First-principles data

Crystal & Space group & Theory & Remark & Highest zone-center phonon frequency [cm-1] \\
\hline
ZnRuSrP & P4/nmm & DFT-PBEsol & without LO-TO splitting & 379 \\
AuPt$_2$Te$_3$ & P$\bar{3}$m1 & PET-MAD-S 1.6 (machine-learned potential) & without LO-TO splitting & 183 \\